Task: estimate the WC result for antifluorite K2Po.
Answer: effective mass of electrons 0.24 m₀

Task: estimate the MACE-MPA-0 (machine-learned potential) result for SrPbZr3O8 in #8.
Answer: polycrystalline shear wave velocity 2.463 km s⁻¹ and Debye characteristic temperature from elastic data 325.7 K

Task: estimate the r2SCAN meta-GGA result for Sn substituting for Ga in Ir2ZnGa in Fm-3m (1 in 8) (remark: doubtful).
Answer: electronic DOS in a window of about ±0.4 eV centered on the Fermi energy 0.246 states/eV per atom

Task: estimate the r2SCAN meta-GGA result for the S_P defect (site 3 of 4) in AlB3P4 in #160 (1 in 16).
Answer: ΔE_sub -0.43 eV

Task: estimate the DFT (PBEsol) result for a neutral Sc-on-In antisite (site 2 of 2) in RbScIn2Cl6 in R3 (40-atom cell, from the pure elements).
Answer: energy of formation -1.12 eV

Q: What does vdW-DF-cx give for MgCdTe2 in Pmn21?
A: The calculated Eg (direct) is 1.390 eV.

Task: estimate the r2SCAN meta-GGA result for the Zn_In defect in MgInGaO4 in #74 (1 in 4).
Answer: calculated max. energy gap near EF 2.486 eV and calculated gap between the highest occupied and lowest unoccupied levels 0.000 eV

Task: estimate the HSE06 hybrid DFT result for a (110) thin film of Sr3MgIn2 (about 9 Å thick, with Al for the outermost In).
Answer: vacuum work function 3.08 eV